Computed values

formula; symmetry; method; formation enthalpy [eV/atom]
Co3Mn2O8; Imm2; r2SCAN+U; -1.52
TcGa₃₁Sn₈Sb₁₆Te₇I; Cm, #8; r2SCAN+rVV10; -0.13
HfGe2; P6222; DFT (PBEsol); -0.53
SrLaInSeS₃; Pnma, #62; r2SCAN+rVV10; -1.84